First-principles data

IrPd5As in P4/mmm by PBEsol => elastic modulus C13 167.7 GPa, elastic modulus C33 243.7 GPa, elastic modulus C44 70.75 GPa, largest on-site spin moment 0.704 μB, ν_VRH 0.371, longitudinal sound velocity vl (polycrystalline) 4.690 km s⁻¹
TaRu₂Si in P4/mmm, tetragonal by PBEsol => elastic modulus C13 220.3 GPa, elastic modulus C33 397.6 GPa, elastic modulus C44 116.6 GPa, ν_VRH 0.323, longitudinal sound velocity vl (polycrystalline) 5.898 km s⁻¹, aggregate shear-wave velocity VS 3.015 km s⁻¹